We ran r²SCAN+rVV10 on the (001) surface plane of triclinic ReW2VZr2O16 (P-1, #2) and found that its semilocal electron affinity χ = E_vac − E_C is 5.67 eV and its semi-local DFT ionization potential (IP) is 8.35 eV.
We ran r²SCAN+rVV10 on the (100) surface plane of orthorhombic TlIn2O6H3 (Pnma, #62) and found that its semilocal electron affinity χ = E_vac − E_C is 5.44 eV and its semi-local DFT ionization potential (IP) is 7.31 eV.
When the (010) surface of Al5Si4C4N5 (Cmc21) is calculated with r²SCAN+rVV10 (remark: from the mean of two faces 1.6 eV apart; about 0.7 eV less on a face of like energy), the semilocal electron affinity χ = E_vac − E_C is 2.17 eV and the semi-local DFT ionization potential (IP) is 5.17 eV.
When the (001) surface of Ca2Y2HfSi3O13 (P-1) is calculated with r²SCAN+rVV10, the semilocal electron affinity χ = E_vac − E_C is 0.62 eV and the semi-local DFT ionization potential (IP) is 5.27 eV.
We ran r²SCAN on the (001) surface plane of monoclinic Th2SrBaRb2Cs2O8 (P2, #3) (remark: about 1.6 eV more on a face of like energy) and found that its semilocal electron affinity χ = E_vac − E_C is -1.77 eV and its semi-local DFT ionization potential (IP) is 1.62 eV.
We ran r²SCAN+rVV10 on the (010) surface plane of monoclinic TlHo2As3O12 (C2/c, #15) (remark: 4f levels left out) and found that its semilocal electron affinity χ = E_vac − E_C is 5.68 eV and its semi-local DFT ionization potential (IP) is 8.05 eV.
We ran r²SCAN+rVV10 on the (001) surface plane of triclinic In4CuSbF20 (P-1, #2) and found that its semilocal electron affinity χ = E_vac − E_C is 9.54 eV and its semi-local DFT ionization potential (IP) is 11.14 eV.
We ran r²SCAN on the (001) surface plane of monoclinic AlCaGeN3 (P2_1, #4) and found that its semilocal electron affinity χ = E_vac − E_C is 0.60 eV and its semi-local DFT ionization potential (IP) is 4.43 eV.
When the (112) surface plane of tetragonal Rh2ScYTe2 (P-4m2, #115) is calculated with r²SCAN+rVV10 (remark: about 0.3 eV more on a face of like energy), the semilocal electron affinity χ = E_vac − E_C is 2.73 eV and the semi-local DFT ionization potential (IP) is 3.49 eV.
When the (10-1) surface plane of triclinic Cr2Li2O7 (P-1, #2) is calculated with r²SCAN+rVV10 (remark: about 0.7 eV less on a face of like energy; a learned potential puts a cut that couldn't be used 0.12 J/m² lower), the semilocal electron affinity χ = E_vac − E_C is 5.97 eV and the semi-local DFT ionization potential (IP) is 8.59 eV.
When the (111) surface of cubic La2O3 (Ia-3) is calculated with r²SCAN, the semilocal electron affinity χ = E_vac − E_C is 1.36 eV and the semi-local DFT ionization potential (IP) is 5.26 eV. Experiment gives La2O3 (P-3m1) an electron affinity of 1.9 eV.
When the (210) surface of InBH4 (F-43m) is calculated with r²SCAN+rVV10, the semilocal electron affinity χ = E_vac − E_C is 2.38 eV and the semi-local DFT ionization potential (IP) is 5.58 eV.
We ran r²SCAN+rVV10 on the (110) surface plane of cubic MgPo (F-43m, #216) and found that its semilocal electron affinity χ = E_vac − E_C is 3.93 eV and its semi-local DFT ionization potential (IP) is 5.67 eV.
When the (0001) surface plane of trigonal Ba3H2Si2O6 (P-3m1, #164) is calculated with r²SCAN+rVV10 (remark: a learned potential puts a cut that couldn't be used 0.12 J/m² lower; the crystal distorts in a learned potential), the semilocal electron affinity χ = E_vac − E_C is -0.70 eV and the semi-local DFT ionization potential (IP) is 4.00 eV.
We ran r²SCAN+rVV10 on the (001) surface plane of monoclinic MgCu2SiTeSe3 (Cm, #8) and found that its semilocal electron affinity χ = E_vac − E_C is 3.65 eV and its semi-local DFT ionization potential (IP) is 4.79 eV.
When the (101) surface of BaSrAl2Ge2N6 (P21) is calculated with r²SCAN, the semilocal electron affinity χ = E_vac − E_C is 0.17 eV and the semi-local DFT ionization potential (IP) is 3.58 eV.
We ran r²SCAN+rVV10 on the (0001) surface plane of rhombohedral Th2CaN3F (R-3m, #166) and found that its semilocal electron affinity χ = E_vac − E_C is 3.38 eV and its semi-local DFT ionization potential (IP) is 5.04 eV.
We ran r²SCAN+U+rVV10 on the (110) surface plane of tetragonal Mo2WO6 (P4_2/mnm, #136) (remark: about 0.5 eV less on a face of like energy; the crystal distorts in a learned potential) and found that its semilocal electron affinity χ = E_vac − E_C is 4.77 eV and its semi-local DFT ionization potential (IP) is 6.25 eV.
We ran r²SCAN+rVV10 on the (210) surface plane of tetragonal MnCd4TeSe4 (I-4, #82) and found that its semilocal electron affinity χ = E_vac − E_C is 4.67 eV and its semi-local DFT ionization potential (IP) is 5.57 eV.
When the (001) surface of CsGa(SeO4)2 (C2/m) is calculated with r²SCAN+rVV10 (remark: about 3.0 eV more on a face of like energy), the semilocal electron affinity χ = E_vac − E_C is 1.64 eV and the semi-local DFT ionization potential (IP) is 5.45 eV.
When the (110) surface plane of thortveitite-type Sc2Si2O7 is calculated with r²SCAN, the semilocal electron affinity χ = E_vac − E_C is 2.96 eV and the semi-local DFT ionization potential (IP) is 7.91 eV.
We ran r²SCAN+U on the (001) surface plane of monoclinic TaNiNdCaO6 (P2_1, #4) (remark: from the mean of two faces 1.2 eV apart; about 1.3 eV more on a face of like energy; 4f levels left out) and found that its semilocal electron affinity χ = E_vac − E_C is 1.36 eV and its semi-local DFT ionization potential (IP) is 5.50 eV.
When the (11-20) surface plane of rhombohedral TaErCa2O6 (R3, #146) is calculated with r²SCAN (remark: 4f levels left out), the semilocal electron affinity χ = E_vac − E_C is 1.44 eV and the semi-local DFT ionization potential (IP) is 6.42 eV.
When the (0001) surface plane of rhombohedral SrBa2Cs2O4 (R3m, #160) is calculated with r²SCAN+rVV10, the semilocal electron affinity χ = E_vac − E_C is -0.30 eV and the semi-local DFT ionization potential (IP) is 1.55 eV.
We ran r²SCAN+rVV10 on the (100) surface plane of monoclinic IrScO4 (P2_1/c, #14) and found that its semilocal electron affinity χ = E_vac − E_C is 5.23 eV and its semi-local DFT ionization potential (IP) is 5.47 eV.
When the (010) surface of Rb4LiSc2CuP4 (I222) is calculated with r²SCAN+rVV10, the semilocal electron affinity χ = E_vac − E_C is 0.03 eV and the semi-local DFT ionization potential (IP) is 1.08 eV.
We ran r²SCAN+rVV10 on the (001) surface plane of monoclinic ZnBeAsI (P2_1/m, #11) and found that its semilocal electron affinity χ = E_vac − E_C is 3.51 eV and its semi-local DFT ionization potential (IP) is 5.28 eV.
We ran r²SCAN+rVV10 on the (001) surface plane of monoclinic SnCaF6 (P2_1/c, #14) and found that its semilocal electron affinity χ = E_vac − E_C is 4.26 eV and its semi-local DFT ionization potential (IP) is 10.65 eV.
When the (101) surface of BaSrZnTeO6 (P4/nmm) is calculated with r²SCAN+rVV10 (remark: about 1.6 eV more on a face of like energy), the semilocal electron affinity χ = E_vac − E_C is 3.31 eV and the semi-local DFT ionization potential (IP) is 5.21 eV.
We ran r²SCAN+rVV10 on the (010) surface plane of triclinic NbCrInO7 (P-1, #2) (remark: about 1.0 eV more on a face of like energy) and found that its semilocal electron affinity χ = E_vac − E_C is 5.08 eV and its semi-local DFT ionization potential (IP) is 7.90 eV.
We ran r²SCAN on the (0001) surface plane of ilmenite NbLiO3 and found that its semilocal electron affinity χ = E_vac − E_C is 2.45 eV and its semi-local DFT ionization potential (IP) is 6.97 eV. In experiments on NbLiO3 (R3c), the electron affinity is 1.5 eV.
When the (110) surface plane of orthorhombic CuCl2 (Pnnm, #58) is calculated with r²SCAN+rVV10, the semilocal electron affinity χ = E_vac − E_C is 6.22 eV and the semi-local DFT ionization potential (IP) is 7.36 eV.